Within r2SCAN+D3(BJ), TaWS2Te2 [P3m1] ((0001)-plane biaxial strain: -3.6%) is found to have a volume of 20.8 Å³ per atom.